Hf3TiS8 [P2/m] (+1.5% biaxial strain in the (001) plane) was studied in HSE06, where its calculated energy band gap equals 1.14 eV. Within HSE06, 2H-SiC (starting prototype: wurtzite) is found to have a calculated energy band gap of 3.21 eV. Measurements on it find a band gap of 3.3 eV (2H, 298 K, indirect, approximate).